DFT results

## α-cristobalite SiO2(101) with 4.9 single silanols per nm², band of the symmetric N-C stretch of CH3 bonded to N (3 modes per cell) at the reacting site after the step O-SiMe3* + Sn(NMe2)4 → O-Sn(NMe2)3* + SiMe3(NMe2) (earlier: SiMe3(NMe2) binds at O-H and loses NMe2 as HNMe2), 1.6 nm² cell
r2SCAN+rVV10 results
remark: such values missed their lab check in r2SCAN+rVV10; the product may have lower forms
minimum harmonic wavenumber among the band's modes: 922 1/cm
harmonic wave number of the uppermost mode in the band: 954 1/cm
harmonic wavenumber for polarization perpendicular to the surface: 933 1/cm
harmonic wavenumber for an electric field parallel to the surface: 941 1/cm